HSE06-D3(BJ)//r2SCAN+rVV10 predicts that the etch step (*O)SiF2(CH3) + HCl(g) → *OH + SiClF2(CH3)(g) (HCl breaking the last Si-O back bond) on α-cristobalite SiO2(101) surface with 4.9 single silanols/nm² (computational cell spanning 1.63 nm² in the surface plane) (remark: r2SCAN+rVV10 missed its lab check on barriers) has an E_act (adsorbed reactants → TS) of 1.27 eV, a barrier height relative to the separated reactants of 0.90 eV, a reverse activation energy relative to the adsorbed products of 0.76 eV and an overall E_a (max. rise from any state to a later one, incl. desorption) of 1.27 eV.